SrF2(111), reaction Sr(NMe2)* + F* + HNMe2(g) → Sr(NMe2)2* + HF(g) at a top Sr atom (originally bonded to 7 F), 1.29 nm² cell by ωB97M-V//r2SCAN+rVV10 (remark: not checked against measurements) → ΔE_rxn for the ligand-uptake step 2.18 eV
Ga_i at the a-SiO₂/a-InGaZnO₄ interface (model no. 2), 0.5 Å into the amorphous InGaZnO4 from interface 2, bonded to 5 O at charge +3, bonded to 1 In + 3 O at charge +1 by HISS (remark: one site in one model; shallow levels aren't counted; includes a wider rearrangement of the stack; the defect moves or rebonds away from this site; its depth differs with its charge) → q(EF = E_VBM), a-InGaZnO₄ 3 e, defect charge state with the Fermi level at the conduction band edge of amorphous InGaZnO₄ 1 e
gold (Fm3̄m), unsupported (111) film with a thickness of 5 nm, made, 21-atomic-layer film with current flowing along [101̄] at 300 K by PBEsol + non-self-consistent spin-orbit coupling on rescaled r2SCAN geometries (remark: not checked against measurements) → conductance per unit width in the ballistic limit 57.8 G₀/nm, ballistic electrical conductance divided by cross-section area 0.904 ×10¹⁵ S/m², ballistic conductance per unit area relative to bulk 0.986, ratio of electrical conductivity to that of the bulk for a common constant relaxation time 0.938
oxygen vacancy with an added fluorine atom near the interface of monoclinic HfO₂(001) deposited on amorphous SiO₂, d = 0.2 Å from interface 1 into m-HfO₂ by DFT-HSE06 (remark: one site in one model; a metastable level; the defect moves or rebonds away from this site; includes a wider rearrangement of the stack; its depth differs with its charge; this method missed its lab check) → (+1/0) charge transition level above the VBM of monoclinic HfO₂ 4.41 eV, (0/-1) charge transition level above the VBM of monoclinic HfO₂ 4.39 eV
In-Ga-Zn oxide (amorphous, 1:4:1 metal atomic ratio), O atom (of a hydroxyl; neighbours In at 2.16 Å (which has 6 O), In at 2.45 Å (6 O); H at 0.970 Å; 0.97 Å from the defect) at interstitial H (charge +1; as a hydroxyl; nearest metals In at 2.5 Å, In at 2.7 Å, Ga at 3.0 Å, In at 3.2 Å and In at 3.3 Å), broadening = 1 eV, energy calibrated to expt. ZnO peak by r2SCAN with half a core hole (remark: such values missed their lab check; a learned potential made the glass) → O K-edge absorption onset at a cross section of 0.25 Mb 532.93 eV, E_centroid (O K-edge XAS, 528–548 eV) 539.45 eV, O K-edge XAS peak position (1st of 4 peaks) 536.2 eV, hν at the 2nd of 4 O K-edge absorption maxima 537.7 eV, E_peak (O K-edge absorption, peak 3 of 4) 539.9 eV, energy of the 4th of 4 peaks in the oxygen K-edge X-ray absorption spectrum 547.5 eV
amorphous indium-gallium oxide (1:2 In:Ga), O atom (bonded to 3 Ga; 3.74 Å from the defect) at interstitial H (charge +1; as a hydroxyl; nearest metals Ga at 2.4 Å, In at 2.8 Å, Ga at 2.8 Å, In at 3.0 Å and Ga at 3.1 Å) by DFT-r2SCAN (remark: not checked against measurements; a learned potential made the glass; without the cell's charged background, about 0.2 eV higher per unit of positive charge; with the core hole its sign may differ) → O 1s XPS binding energy shift (initial-state approximation) referenced to the mean of all O sites in the defect-free film -0.15 eV, initial-state chemical shift of the O 1s XPS binding energy from the same atom's defect-free value 0.02 eV
MgZn3Se4 (P-43m), As on Zn's site, an ordered alloy by DFT-r2SCAN → no. of unpaired electrons for defect charge +2 1, no. of unpaired electrons for defect charge +1 0.0, no. of unpaired electrons for defect charge 0 1, no. of unpaired electrons for defect charge -1 0.0, m_loc(As), q = +2, PAW-sphere projection 0.07 μB, m_loc(As), q = 0, PAW-sphere projection 0.34 μB
InSb (110) surface, otherwise clean, reaction AsH3(g) + Cl* → AsH2* + HCl(g) (exchange with a surface group; the molecule's H atom bonds to the surface group's Cl atom, and the rest of the molecule stays on the surface) at a surface In atom, H on an adjacent Sb, 1.80 nm² surface cell by RPBE//r2SCAN+rVV10 (remark: not checked against measurements; a higher saddle may lie on the way; the barrier may be largely the molecule's release from another site) → barrier height referenced to the adsorbed state 1.70 eV, TS energy vs. separated reactants 1.61 eV, Eb,rev referenced to the adsorbed products 1.01 eV